PET-OMat-S (machine-learned potential) predicts that La₃YCo₂In₂ (#8) has a S-wave velocity of the polycrystalline material of 1.744 km/s and a Debye temperature from elastic constants of 194.2 K.
PET-OMat-S (machine-learned potential) gives SrCa2Zn5Ga4 (C2) a S-wave velocity of the polycrystalline material of 2.299 km/s and a Debye temperature from elastic constants of 279.0 K.
HSE gives BaSrRh₆Zn₄ (#191) a S-wave velocity of the polycrystalline material of 2.457 km/s and a Debye temperature from elastic constants of 313.0 K.
GGA-PBEsol gives KScTi₂O₆ (#15) a S-wave velocity of the polycrystalline material of 2.943 km/s and a Debye temperature from elastic constants of 392.3 K.
MACE-MPA-0 (machine-learned potential) predicts that Sc₄Ga₂Ge₃O₁₅ (#9) has a S-wave velocity of the polycrystalline material of 3.705 km/s and a Debye temperature from elastic constants of 531.0 K.
r²SCAN gives Sc₅Co₄Sn (#123) (remark: doubtful: it relaxed to a cell whose proportions differ from the given one's by over 8%) a S-wave velocity of the polycrystalline material of 3.169 km/s and a Debye temperature from elastic constants of 407.0 K.
SevenNet-l3i5 (machine-learned potential) gives Mg₂AgGaSe₂S₂ (#42) a S-wave velocity of the polycrystalline material of 2.099 km/s and a Debye temperature from elastic constants of 242.2 K.
PET-OMat-S (machine-learned potential) predicts that Ta2Nb2W5 (Immm) has a S-wave velocity of the polycrystalline material of 2.214 km/s and a Debye temperature from elastic constants of 288.3 K.
r²SCAN gives TiPtIn (P-62m) a S-wave velocity of the polycrystalline material of 2.290 km/s and a Debye temperature from elastic constants of 293.7 K.
MACE-MPA-0 (machine-learned potential) predicts that Mn2CoRh5Al8 (I4/mmm) has a S-wave velocity of the polycrystalline material of 3.623 km/s and a Debye temperature from elastic constants of 506.6 K.
GGA-PBEsol gives Hf₂ZrAuN (#123) a S-wave velocity of the polycrystalline material of 2.602 km/s and a Debye temperature from elastic constants of 337.7 K.
PET-OMAD-S (machine-learned potential) gives WSiGe (#153) a S-wave velocity of the polycrystalline material of 3.316 km/s and a Debye temperature from elastic constants of 453.4 K.
r²SCAN predicts that Na4NiPtSe4 (Cm) has a S-wave velocity of the polycrystalline material of 1.773 km/s and a Debye temperature from elastic constants of 211.1 K.
GGA-PBEsol predicts that Rh₃Ni (#47) has a S-wave velocity of the polycrystalline material of 3.461 km/s and a Debye temperature from elastic constants of 490.8 K.
MACE-MPA-0 (machine-learned potential) gives Sc₄Cu₃Ag₃ (#38) a S-wave velocity of the polycrystalline material of 2.367 km/s and a Debye temperature from elastic constants of 301.0 K.
GGA-PBEsol predicts that Cs₂MgBr₃Cl (#71) has a S-wave velocity of the polycrystalline material of 1.420 km/s and a Debye temperature from elastic constants of 145.8 K.
PET-MAD-S 1.6 (machine-learned potential) gives InGa₄P₃As₂ (#44) a S-wave velocity of the polycrystalline material of 2.957 km/s and a Debye temperature from elastic constants of 347.2 K.
PET-OMat-S (machine-learned potential) gives Pt₂SnGeSe₂ (#4) a S-wave velocity of the polycrystalline material of 2.283 km/s and a Debye temperature from elastic constants of 278.2 K.
r²SCAN predicts that Zr₈NbMoGa₆ (#121) has a S-wave velocity of the polycrystalline material of 2.630 km/s and a Debye temperature from elastic constants of 328.8 K.
PET-MAD-S 1.6 (machine-learned potential) predicts that Sr2PtAuAl12 (I4/mmm) has a S-wave velocity of the polycrystalline material of 3.216 km/s and a Debye temperature from elastic constants of 390.0 K.
MACE-MPA-0 (machine-learned potential) predicts that Mo₂CoNi₃Si₆ (#6) has a S-wave velocity of the polycrystalline material of 3.068 km/s and a Debye temperature from elastic constants of 430.1 K.
PET-OMAD-S (machine-learned potential) gives Ta6NbWC4N4 (Fmm2) a S-wave velocity of the polycrystalline material of 3.635 km/s and a Debye temperature from elastic constants of 542.6 K.
SevenNet-l3i5 (machine-learned potential) gives Y₂Mn₂ReNiSi₄ (#82) a S-wave velocity of the polycrystalline material of 2.805 km/s and a Debye temperature from elastic constants of 370.9 K.
SevenNet-0 (machine-learned potential) predicts that Y6Ni3PtAg6 (P-6) has a S-wave velocity of the polycrystalline material of 1.476 km/s and a Debye temperature from elastic constants of 180.0 K.